- oxygen vacancy in amorphous mixed In–Zn oxide, metal ratio In:Zn = 2:1: HSE06 (relaxed in HSE06) + transition-state theory with r2SCAN prefactors (remark: a learned potential made the glass; not checked against measurements) standard deviation over samples of the activation energy of the defect's diffusivity (charge +2, 100 to 400 °C) 0.25 eV
- monoclinic HfO2 (P21/c), Mg on Hf's site next to Si on Hf's site, charge -2, C1 symmetry, local vibrational mode: the 2nd highest of 2, mainly a stretch of O-Si: RPBE at r2SCAN's lattice (remark: its lab check passed, but had no case like this; may lie within the host's longitudinal optical band) harmonic wavenumber 832 cm-1
- gas-phase abstraction Ir(EtCp)(cod) + OH → Ir(cyclo[C(CH2CH2)CHCHCHCH])(cod) + H2O, cod: 1,5-cyclooctadiene: PW6B95-D3(BJ)//ωB97X-D3(BJ) (remark: the same calculation in ωB97M-V missed its lab check on activation energies) activation enthalpy at 298 K (from separated reactants, doublet path) -24.9 kJ/mol
- gaseous WF2Cl2⁺, doublet, cation of: dichlorodifluorotungsten: ωB97X-D3(BJ) Hirshfeld charge on the W atom 0.95 e, Hirshfeld charge on each F atom -0.08 e, Hirshfeld charge on each Cl atom 0.11 e, Hirshfeld spin population on the W atom 0.73, Hirshfeld spin population on each F atom 0.03, Hirshfeld spin population on each Cl atom 0.11
- Cu substituting for one Si atom at a depth of 3.1 Å in Si-terminated PtSi(011), axes b < a < c: r2SCAN+rVV10 on rescaled rev-vdW-DF2 geometries (remark: the same calculation in rev-vdW-DF2 missed its lab check on pure metals) substitution energy (Cu taken from solid Cu, Si returned to solid Si) 0.65 eV, segregation energy (from the like site 5.1 Å deep, negative if this site is favored) 0.17 eV
- gaseous NbI3⁻, quartet, anion of: niobium triiodide: ωB97X-D3(BJ) Hirshfeld charge on the Nb atom 0.13 e, Hirshfeld charge on each I atom -0.38 e, Hirshfeld spin population on the Nb atom 2.68, Hirshfeld spin population on each I atom 0.11
- gaseous Co(OMe)2, name: dimethoxocobalt: ωB97X-D3(BJ) Co-O distance (center to ligand) 1.733 Å, O-Co-O angle 180 degrees
- SiO2-covered Si(110), Si dangling bond (backed by three Si, a centre of the Pb family) (charge +1; 1.1 Å into the Si from the interface; nearest its centre are Si at 0.0 Å, Si at 2.3 Å and Si at 2.3 Å) in a stack: PBEsol on HSE06 geometries (remark: atoms' shifts narrowly missed their lab check; one small model of the interface) initial-state O 1s binding-energy shift caused by the defect (one atom 3.6 Å from the defect's centre) 0.36 eV, initial-state Si 2p binding-energy shift caused by the defect (mean over 4 atoms 3.8 Å from the defect's centre) 0.34 eV, initial-state Si 2p binding-energy shift caused by the defect (mean over 2 atoms 4.0 Å from the defect's centre) 0.39 eV
- gaseous TaHF3, name: trifluorohydridotantalum: ωB97X-D3(BJ) Ta-H distance 1.756 Å, shortest Ta-F distance (center to ligand) 1.869 Å, longest Ta-F distance (center to ligand) 1.880 Å, smallest F-Ta-F angle 104 degrees, largest F-Ta-F angle 139 degrees, smallest F-Ta-H angle 94 degrees
- CH3C* dissociation into CH3* and C* on the Al-terminated γ-TiAl(110) surface: r2SCAN+rVV10//rev-vdW-DF2 (remark: not checked against measurements; the slab's lower magnetic state isn't used) reaction energy (each species adsorbed separately) 0.38 eV
- wurtzite-structure AlN with 41.7% of its cation sites occupied by Sc, (0001) film at -2% biaxial strain, one quasi-random Al28Sc20N48 cell, single domain: DFT-r2SCAN (remark: not checked against measurements) piezoelectric constant e33 1.87 C/m², piezoelectric constant e31 -0.75 C/m², piezoelectric constant e15 -0.35 C/m², piezoelectric constant e31,f of a clamped film -1.85 C/m²
- indium gallium zinc oxide (No. 160), rhenium-on-indium substitution: DFT-r2SCAN distance from the Re atom to its nearest neighbour, O (charge +1) 2.07 Å, displacement of the Re atom from the lattice site (charge +1) 0.00 Å
- clean Ru(0001), tricarbonyl(trimethylenemethane)ruthenium adsorbed on a full inhibitor layer of acetylacetone (enol) (bound by Hacac → C5H7O2* + ½ H2; 2.5 per nm²), 1.57 nm² cell: transition-state theory on r2SCAN+rVV10 (remark: not checked against measurements; with estimated vibrations) Arrhenius activation energy of molecular desorption (250 °C) 0.49 eV, log10 of the prefactor of molecular desorption in s⁻¹ (250 °C) 17.6, log10 of the rate constant of molecular desorption in s⁻¹ (150 °C) 11.6, log10 of the rate constant of molecular desorption in s⁻¹ (250 °C) 12.8
- reaction Co(tmeda)(C2H5)Cl* → Co(tmeda)Cl* + C2H5* on Al/Co-terminated CoAl(110), tmeda: tetramethylethylenediamine: optB88-vdW//rev-vdW-DF2 (remark: the same calculation in rev-vdW-DF2 missed its lab check; the program warned about an electronic state; a lower path, on which other bonds change too, may exist; no saddle, as the path falls straight to the products) energy of the proposed path's top above the adsorbed reactant 0.25 eV
- polar orthorhombic (Pca21) Hf0.5Zr0.5O2 with Ti on 6.25% of the cation sites, (111) film at +2% biaxial strain, one quasi-random Hf15Zr15Ti2O64 cell, uniform polarization reversal with oxygen crossing the cation planes, through Pbcm: DFT-r2SCAN (remark: the same calculation in r2SCAN+rVV10 missed its lab check; real films switch at far lower fields) intrinsic coercive field from the path's steepest slope (forward) 15.1 MV/cm, intrinsic coercive field from the path's steepest slope (backward) 16.0 MV/cm
- zinc blende GaN co-doped with 12.5% Ca and 12.5% Hf on the cation sites, stress-free, one quasi-random Ga36Ca6Hf6N48 cell: DFT-r2SCAN (remark: not checked against measurements) lattice constant a 4.646 Å
- substrate-free 1L 2H-MoTe2 with one S adatom: DFT-HSE06 (remark: not checked against measurements) formation energy when neutral (from α-S) 1.01 eV
- gas-phase oxidative-addition pathway from IrH(CO)3 + NH3 to IrH2(NH2)(CO)3: ωB97M-V//ωB97X-D3(BJ) (remark: this method missed its lab check on activation energies) activation enthalpy at 298 K (from separated reactants, singlet path) 123.3 kJ/mol
- baddeleyite (zirconium oxide), pair made of a chlorine-on-oxygen substitution and an oxygen monovacancy, charge -2, spin 1/2, on the O site with 4 Zr at a mean 2.21 Å and the O site with 3 Zr at a mean 2.09 Å, about C1 symmetry, nucleus: Zr with 6 O at 2.08 to 2.28 Å, 3.28 Å from the atom with the most spin: r2SCAN on HSE06 geometries (remark: hardly checked against measurements for such a metal; much of the isotropic part may be the PAW potential's error; the isotropic part is numerically unsure by about 3 MHz; the orbital term is left out, and may be large; the isotropic part lacks core polarization; in a test radical the isotropic part was over 25% off the all-electron value) isotropic ⁹¹Zr hyperfine coupling a -2.79 MHz
- gas-phase dissociative electron attachment e⁻ + ZrCl(NMe2) → ZrCl + NMe2⁻: PBE0-D3(BJ)//ωB97X-D3(BJ) (remark: not checked against measurements; a ground state's spin is unsure) thermochemical threshold energy at 0 K 3.51 eV
- amorphous In-Ga-Zn oxide (In:Ga:Zn = 5:1:3), O atom (bonded to 4 In at 2.16 to 2.24 Å), defect-free, quenched sample 3: r2SCAN with semicore states (remark: such values missed their lab check; a learned potential made the glass) quadrupole coupling C_Q of ¹⁷O 2.29 MHz
- H/Ge(100)-(2×1) at one H per dimer atom, reaction Ge-H* + SnCl4 → Ge-Cl* + SnHCl3, 1.28 nm² cell, gas at 10 Pa: transition-state theory on optB88-vdW//r2SCAN+rVV10 (remark: r2SCAN+rVV10 missed its lab check on sticking probabilities) log10 of the net rate per site in s⁻¹, ignoring competing reactions (150 °C) -2.5, log10 of the net rate per site in s⁻¹, ignoring competing reactions (250 °C) -2.0, log10 of the net rate per site in s⁻¹, ignoring competing reactions (350 °C) -1.6, log10 of the net rate per site in s⁻¹, ignoring competing reactions (450 °C) -1.3
- reaction 3 Ir(EtCp)(cod)(g) + 5 SiH3CH3(g) → Ir3Si5(s) + 3 cyclo[C(CHCH3)CHCHCHCH](g) + 3 CHCCCH(g) + 17/2 C2H2(g) + 23 H2(g), cod: 1,5-cyclooctadiene: optB88-vdW//rev-vdW-DF2 (remark: this method missed its lab check, putting depositions too far uphill) electronic reaction energy 35.93 eV, reaction free energy with each gas at 1 bar (200 °C) 11.16 eV, reaction free energy with each gas at 1 bar (300 °C) 6.95 eV, reaction free energy with each gas at 1 bar (400 °C) 2.66 eV
- wurtzite GaN(0001) film sandwiched between Si-terminated CoSi2(111) electrodes under short-circuit conditions, 8 cation planes thick, fluorite-type CoSi2 strained to fit the film, abrupt single-domain model, at the interface that the polarization points away from: r2SCAN+rVV10 (remark: not checked against measurements; an electrode reconstructed) areal density of contacts from the film's Ga to the electrode's Si 2.9 per nm², shortest length of contacts from the film's Ga to the electrode's Si 2.77 Å, mean length of contacts from the film's Ga to the electrode's Si 2.77 Å